Calculated properties

At the r²SCAN level, Zr10AuBi6 [P-31m] shows a Zr 4d partial density of states at the Fermi level per eV per Zr atom of 0.97, an Au 5d partial density of states at the Fermi level per eV per Au atom of 0.075, a Bi 6s partial density of states at the Fermi level per eV per Bi atom of 0.012 and a Bi 6p partial density of states at the Fermi level per eV per Bi atom of 0.088.
According to r²SCAN, Y3Mg3Au2Zn [P-62m, hexagonal] has an Y 4d partial density of states at the Fermi level per eV per Y atom of 1.14, an Au 5d partial density of states at the Fermi level per eV per Au atom of 0.058 and a Zn 3d partial density of states at the Fermi level per eV per Zn atom of 0.007.
At the r²SCAN level, Zr2Pt2In [P42/mnm, tetragonal] shows a Zr 4d partial density of states at the Fermi level per eV per Zr atom of 0.74, a Pt 5d partial density of states at the Fermi level per eV per Pt atom of 0.16, an In 5s partial density of states at the Fermi level per eV per In atom of 0.030 and an In 5p partial density of states at the Fermi level per eV per In atom of 0.37.
According to r²SCAN, NbVCP [P-6m2, hexagonal] has a Nb 4d partial density of states at the Fermi level per eV per Nb atom of 0.43, a V 3d partial density of states at the Fermi level per eV per V atom of 0.82, a C 2p partial density of states at the Fermi level per eV per C atom of 0.075 and a P 3p partial density of states at the Fermi level per eV per P atom of 0.096.
At the r²SCAN level, La2Al2Ge2C [C2/m, monoclinic] shows a La 5d partial density of states at the Fermi level per eV per La atom of 0.12, a La 4f partial density of states at the Fermi level per eV per La atom of 0.022, an Al 3p partial density of states at the Fermi level per eV per Al atom of 0.016, a Ge 4s partial density of states at the Fermi level per eV per Ge atom of 0.003, a Ge 4p partial density of states at the Fermi level per eV per Ge atom of 0.13 and a C 2p partial density of states at the Fermi level per eV per C atom of 0.081.
According to r²SCAN, CaAu2Al [Pnma, orthorhombic] has a Ca 3d partial density of states at the Fermi level per eV per Ca atom of 0.30, an Au 5d partial density of states at the Fermi level per eV per Au atom of 0.056 and an Al 3p partial density of states at the Fermi level per eV per Al atom of 0.45.
At the r²SCAN level, YBi2Cu2O4Se2 [I4/mmm, tetragonal] shows an Y 4d partial density of states at the Fermi level per eV per Y atom of 0.007, a Bi 6s partial density of states at the Fermi level per eV per Bi atom of 0.021, a Bi 6p partial density of states at the Fermi level per eV per Bi atom of 0.032, a Cu 3d partial density of states at the Fermi level per eV per Cu atom of 0.41, an O 2p partial density of states at the Fermi level per eV per O atom of 0.017 and a Se 4p partial density of states at the Fermi level per eV per Se atom of 0.60.
According to r²SCAN, K5WO6 [C2/m, monoclinic] has a W 5d partial density of states at the Fermi level per eV per W atom of 0.004 and an O 2p partial density of states at the Fermi level per eV per O atom of 1.29.
At the r²SCAN level, Ti4SnC2P [P-6m2, hexagonal] shows a Ti 3d partial density of states at the Fermi level per eV per Ti atom of 0.49, a Sn 5s partial density of states at the Fermi level per eV per Sn atom of 0.009, a Sn 5p partial density of states at the Fermi level per eV per Sn atom of 0.071, a C 2p partial density of states at the Fermi level per eV per C atom of 0.025 and a P 3p partial density of states at the Fermi level per eV per P atom of 0.15.
At the r²SCAN level, Sr3Cu9Si2 [Immm, orthorhombic] shows a Sr 4d partial density of states at the Fermi level per eV per Sr atom of 0.45, a Cu 3d partial density of states at the Fermi level per eV per Cu atom of 0.10 and a Si 3p partial density of states at the Fermi level per eV per Si atom of 0.49.
According to r²SCAN, perovskite-type GdRh3B has a Gd 5d partial density of states at the Fermi level per eV per Gd atom of 0.067, a Gd 4f partial density of states at the Fermi level per eV per Gd atom of 0.002, a Rh 4d partial density of states at the Fermi level per eV per Rh atom of 0.66 and a B 2p partial density of states at the Fermi level per eV per B atom of 0.025.
According to r²SCAN, Zr4NbAu3 [P4/mmm, tetragonal] has a Zr 4d partial density of states at the Fermi level per eV per Zr atom of 1.17, a Nb 4d partial density of states at the Fermi level per eV per Nb atom of 1.12 and an Au 5d partial density of states at the Fermi level per eV per Au atom of 0.14.
According to r²SCAN+rVV10, La4BiSe3 [Pmmm, orthorhombic] has a La 5d partial density of states at the Fermi level per eV per La atom of 0.79, a La 4f partial density of states at the Fermi level per eV per La atom of 0.19, a Bi 6s partial density of states at the Fermi level per eV per Bi atom of 0.004, a Bi 6p partial density of states at the Fermi level per eV per Bi atom of 0.12 and a Se 4p partial density of states at the Fermi level per eV per Se atom of 0.058.
According to r²SCAN, SrAg2O3 [Pmmn, orthorhombic] has an Ag 4d partial density of states at the Fermi level per eV per Ag atom of 0.27, a Sr 4d partial density of states at the Fermi level per eV per Sr atom of 0.027 and an O 2p partial density of states at the Fermi level per eV per O atom of 0.26.
According to r²SCAN+rVV10, Ag3TcBr6Cl2 [C2/m] has an Ag 4d partial density of states at the Fermi level per eV per Ag atom of 0.65, a Tc 4d partial density of states at the Fermi level per eV per Tc atom of 0.24, a Br 4p partial density of states at the Fermi level per eV per Br atom of 0.33 and a Cl 3p partial density of states at the Fermi level per eV per Cl atom of 0.73.
According to r²SCAN, RhIrAs6 [C2/m, monoclinic] has a Rh 4d partial density of states at the Fermi level per eV per Rh atom of 0.003, an Ir 5d partial density of states at the Fermi level per eV per Ir atom of 0.001, an As 4s partial density of states at the Fermi level per eV per As atom of 0.00 and an As 4p partial density of states at the Fermi level per eV per As atom of 0.00.
At the r²SCAN level, HfTiNb [C2/m, monoclinic] shows a Hf 5d partial density of states at the Fermi level per eV per Hf atom of 0.78, a Ti 3d partial density of states at the Fermi level per eV per Ti atom of 1.15 and a Nb 4d partial density of states at the Fermi level per eV per Nb atom of 0.84.
At the r²SCAN level, BaLa3Ru [Amm2, orthorhombic] shows a Ba 5d partial density of states at the Fermi level per eV per Ba atom of 0.81, a La 5d partial density of states at the Fermi level per eV per La atom of 0.74, a La 4f partial density of states at the Fermi level per eV per La atom of 0.066 and a Ru 4d partial density of states at the Fermi level per eV per Ru atom of 0.15.
According to r²SCAN, Yb5Pb3 [P63/mcm, hexagonal] has an Yb 5d partial density of states at the Fermi level per eV per Yb atom of 0.34, an Yb 4f partial density of states at the Fermi level per eV per Yb atom of 3.03, a Pb 6s partial density of states at the Fermi level per eV per Pb atom of 0.007 and a Pb 6p partial density of states at the Fermi level per eV per Pb atom of 0.51.
At the r²SCAN level, Y2Mg3Ag2 [C2/m, monoclinic] shows an Y 4d partial density of states at the Fermi level per eV per Y atom of 1.32 and an Ag 4d partial density of states at the Fermi level per eV per Ag atom of 0.048.
At the r²SCAN level, Zr2In3 [Fdd2] shows a Zr 4d partial density of states at the Fermi level per eV per Zr atom of 0.81, an In 5s partial density of states at the Fermi level per eV per In atom of 0.014 and an In 5p partial density of states at the Fermi level per eV per In atom of 0.13.
At the r²SCAN level, Sc3AgC [Pm-3m, cubic] shows a Sc 3d partial density of states at the Fermi level per eV per Sc atom of 0.69, an Ag 4d partial density of states at the Fermi level per eV per Ag atom of 0.068 and a C 2p partial density of states at the Fermi level per eV per C atom of 0.070.
According to r²SCAN, Au5SiSb [P4/mmm, tetragonal] has an Au 5d partial density of states at the Fermi level per eV per Au atom of 0.073, a Si 3p partial density of states at the Fermi level per eV per Si atom of 0.30, a Sb 5s partial density of states at the Fermi level per eV per Sb atom of 0.035 and a Sb 5p partial density of states at the Fermi level per eV per Sb atom of 0.38.
At the r²SCAN level, BaAg6Si2 [P4/mmm, tetragonal] shows a Ba 5d partial density of states at the Fermi level per eV per Ba atom of 0.36, an Ag 4d partial density of states at the Fermi level per eV per Ag atom of 0.046 and a Si 3p partial density of states at the Fermi level per eV per Si atom of 0.40.